Q: What does PBEsol with ACBN0's U's give for RbCuO (I4/mmm, no. 139)?
A: The average ACBN0 Hubbard U on the p orbitals of the most electronegative anion is 3.4 eV.

Task: estimate the PBEsol with ACBN0's U's result for rock salt NiO.
Answer: average ACBN0 Hubbard U on the p orbitals of the most electronegative anion 3.4 eV

Task: estimate the PBEsol with ACBN0's U's result for Ag2CuAsSe4 (I-4, no. 82).
Answer: average ACBN0 Hubbard U on the p orbitals of the most electronegative anion 1.7 eV